Computed values

Formula, Symmetry, System, Method, Remark, Result
monoclinic AlAg2, P2/m, "Hg atom occupying an Ag lattice site (Hg_Ag) (next to 10 Ag and 2 Al), 1 in 16", OFR2, -, density of states within about 0.4 eV of the Fermi energy 0.256 states/eV per atom
monoclinic Ir3Y5, Cc, "Lu atom occupying an Y lattice site (Lu_Y) (5-fold site), 1 in 20", r2SCAN, -, density of states within about 0.4 eV of the Fermi energy 0.659 states/eV per atom
tetragonal CrMoSc2, P4mm, -, HSE06, -, density of states within about 0.4 eV of the Fermi energy 0.582 states/eV per atom
orthorhombic BiWSc2O8, Cmmm, "neutral antisite Bi on the Sc sublattice (Bi_Sc), 24-atom cell", r²SCAN+SOC, -, density of states within about 0.4 eV of the Fermi energy 0.041 states/eV per atom
Hf4TaSe5Te5, P3m1, -, rev-vdW-DF2, doubtful: the cell's symmetry or starting geometry may have kept it from a lower structure, density of states within about 0.4 eV of the Fermi energy 0.313 states/eV per atom
SrHf29Si18, Cm, -, LDA, -, density of states within about 0.4 eV of the Fermi energy 0.512 states/eV per atom
cubic Ti3Ge, Pm-3n, "Sb atom occupying a Ge lattice site (Sb_Ge), 1 in 8", r²SCAN+rVV10+SOC, -, density of states within about 0.4 eV of the Fermi energy 1.318 states/eV per atom
PdAu4Ag4, I4/mmm, "Li substituting for Ag, 1 in 12", r²SCAN+SOC, -, density of states within about 0.4 eV of the Fermi energy 0.233 states/eV per atom
orthorhombic W14TaZr, Cmmm, "neutral missing W atom (V_W) (site 6 of 6), 32-atom cell", HSE06, -, density of states within about 0.4 eV of the Fermi energy 0.400 states/eV per atom
Zr6C5, C2/m, "neutral B interstitial, 33-atom cell", mBEEF, -, density of states within about 0.4 eV of the Fermi energy 0.241 states/eV per atom
Pt9ZnSn2, P4/mmm, -, r²SCAN+SOC, -, density of states within about 0.4 eV of the Fermi energy 0.500 states/eV per atom
orthorhombic Ni6Pt6TiHf3, Fmm2, -, BEEF-vdW, "doubtful: the average over energy may be far from the value at the Fermi level itself, and can even change the other way", density of states within about 0.4 eV of the Fermi energy 0.455 states/eV per atom
monoclinic ordered Ba0.5Sr1.5Cu, C2/m, "Pd atom occupying a Cu lattice site (Pd_Cu) (site 2 of 2), 1 in 12", LDA, -, density of states within about 0.4 eV of the Fermi energy 0.699 states/eV per atom
monoclinic RbO8, C2/m, "neutral missing O atom (V_O) (3-fold site), 36-atom cell", PBEsol, "doubtful: the average over energy may be far from the value at the Fermi level itself, and can even change the other way", density of states within about 0.4 eV of the Fermi energy 0.418 states/eV per atom
Ca2Sc2AlSe6, C2/m, -, LDA, -, density of states within about 0.4 eV of the Fermi energy 0.330 states/eV per atom; formation energy referenced to the C2/m phases of Ca2Sc3Se6 and Ca2Al3Se6 10.27 meV/atom
PtAuBi2, R-3m, "neutral Bi vacancy, 28-atom cell", HSE06, -, density of states within about 0.4 eV of the Fermi energy 0.393 states/eV per atom
nine-layer rhombohedral RuBaO3, -, "Co atom occupying a Ru lattice site (Co_Ru) (site 1 of 2), 11.1% Co", r²SCAN+rVV10, -, density of states within about 0.4 eV of the Fermi energy 0.576 states/eV per atom
Hf2Ta3Nb2C7, I4mm, "N substituting for C (site 6 of 7), 14.3% N", TM, -, density of states within about 0.4 eV of the Fermi energy 0.300 states/eV per atom
monoclinic MoTiHf2Si2, P2_1/m, -, r²SCAN+SOC, -, density of states within about 0.4 eV of the Fermi energy 0.597 states/eV per atom
orthorhombic Sn2HgZnCu4Se4Te4, Amm2, -, PBEsol, -, density of states within about 0.4 eV of the Fermi energy 0.190 states/eV per atom; formation energy referenced to the Fmm2 phases of Cu2HgSnSe2Te2 and Cu2ZnSnSe2Te2 3.225 meV/atom
Co3Al, I4/mmm, -, r2SCAN, -, density of states within about 0.4 eV of the Fermi energy 0.766 states/eV per atom; spin polarization near the Fermi level -61.22 %; Voigt–Reuss–Hill shear modulus 93.05 GPa; E_Hill 238.7 GPa; largest local spin magnetic moment μ_spin 2.094 Bohr magnetons; Poisson's ratio (Hill) 0.283
hexagonal Zn3Ni2Sr, P6/mmm, "Pd atom occupying a Ni lattice site (Pd_Ni), 1 in 12", HSE06, -, density of states within about 0.4 eV of the Fermi energy 0.388 states/eV per atom
orthorhombic In2RuMg, Cmcm, "Fe atom occupying a Ru lattice site (Fe_Ru), 1 in 6", PBEsol, -, density of states within about 0.4 eV of the Fermi energy 0.573 states/eV per atom; spin polarization near the Fermi level -9.56 %; net μ_spin per cell 2.657 Bohr magnetons; largest local spin magnetic moment μ_spin 2.525 Bohr magnetons
rhombohedral Al9YCa2, R-3m, "neutral missing Al atom (V_Al) (site 1 of 3), 48-atom cell", HSE06, -, density of states within about 0.4 eV of the Fermi energy 0.358 states/eV per atom